Calculated properties

r²SCAN+rVV10 gives the reaction Hf(MeCp)2Me(OMe) → C14H19HfO* + H* (by C-H scission; Hf(MeCp)2Me(OMe) = methoxo(methyl)bis(methylcyclopentadienyl)hafnium) at a full inhibitor layer of acetic acid (bound by AcOH → C2H3O2* + ½ H2; 7.4 per nm²), less one molecule per cell, on bare tungsten(110) (1.48 nm² surface unit cell) (remark: an unconfirmed saddle) a transition-state C–H distance (reacting atoms) of 1.89 Å, a transition-state H–W distance (reacting atoms) of 3.46 Å and a transition-state C–W distance (reacting atoms) of 3.55 Å.

r²SCAN+rVV10 predicts that the reaction HfCp(NMe2)3 → C11H22HfN3* + H* (by C-H scission; HfCp(NMe2)3 = (cyclopentadienyl)tris(dimethylamido)hafnium) at a full inhibitor layer of butanal (bound by butanal → C4H7O* + ½ H2; 3.8 per nm²), less one molecule per cell, on bare ruthenium(0001) (1.57 nm² surface unit cell) has a transition-state C–H distance (reacting atoms) of 1.60 Å, a transition-state H–Ru distance (reacting atoms) of 1.70 Å and a transition-state C–Ru distance (reacting atoms) of 2.35 Å.